{"compound": "CsAlMo2O8", "space_group": "P-3m1", "method": "PBE", "crystallographic density D_x [g/cm3]": 3.45, "energy above the lowest-energy combination of other phases [meV atom⁻¹]": -34, "cohesive energy per atom [eV/atom]": 5.78}
{"compound": "rhombohedral As₂CaIn₂", "space_group": "#166", "method": "PBE", "crystallographic density D_x [g/cm3]": 5.04, "energy above the lowest-energy combination of other phases [meV atom⁻¹]": -29, "cohesive energy per atom [eV/atom]": 3.09, "D(E_F) [per eV per atom]": 0.008}
{"compound": "La4Zr3O12", "space_group": "R3", "method": "r2SCAN", "magnetization M [Bohr magnetons per atom]": 0.00}
{"compound": "orthorhombic CoNaSe", "space_group": "#51", "method": "r2SCAN", "atomic volume [Å^3/atom]": 18.4}
{"compound": "tetragonal Co₂Rh₄Si₆Sr₃", "space_group": "#119", "method": "r2SCAN", "atomic volume [Å^3/atom]": 17.5}
{"compound": "monoclinic AgAsS₂", "space_group": "#8", "method": "PBE", "crystallographic density D_x [g/cm3]": 4.85, "cohesive energy per atom [eV/atom]": 2.97, "measured": "AgAsS2 (smithite, C2/c): density 4.926 g/cm³ (calculated from measured cell, X-ray)"}
{"compound": "rhombohedral NaSbTe₂", "space_group": "#166", "method": "r2SCAN", "atomic volume [Å^3/atom]": 31.7}
{"compound": "tetragonal H₄RuSr₂", "space_group": "#139", "method": "HSE06", "theoretical band gap E_g [eV]": 0.21}